## α-cristobalite SiO2(101) with 4.9 single silanols per nm², etch step (*O)3SiCl + HCl(g) + H2O(g) → (*O)2SiCl2 + *OH + H2O(g) (HCl breaking the Si-O back bond, with H2O as the proton's relay), 1.63 nm² cell
r2SCAN+rVV10 results
highest occupied level of the slab relative to the vacuum level before reaction: -8.23 eV
position of the slab's lowest empty level prior to reaction, with the vacuum level set to zero: -1.58 eV
out-of-plane dipole change per cell at the transition state (relative to the surface before reaction, positive outwards): 0.24 e Å